Computed values

Formula; Space group; Case; Theory; Result
La2NI; No. 194; -; Meep, on r²SCAN; "wire grid polariser extinction ratio (ER) at 365 nm 8.6 dB; wire-grid pass-axis transmission (365 nm) 79 %"
LuBeGe; P-6m2; -; r²SCAN, from the Fermi surface; average plasma frequency 4.97 eV
Na4Cu3FeO8; No. 166; -; r²SCAN+U; "shear elastic modulus 80 GPa; Young modulus 198 GPa"
ScZr4N4; I4/m; -; isotropic Eliashberg theory in r²SCAN; T_c (isotropic Migdal–Eliashberg) 10.7 K
In3AsP2; Cc; -; HSE06; net spin moment 0.00 μ_B/atom
Ni2O3 (dinickel trioxide); No. 167; -; r2SCAN; "shear elastic modulus 86 GPa; Young modulus 229 GPa"
Ca2Rh12Sb7; No. 174; (12-31) surface plane; r2SCAN; surface formation energy 1.26 J/m^2
TaRhSn; F-43m; -; r²SCAN+rVV10; mean atomic volume 19.3 A^3/atom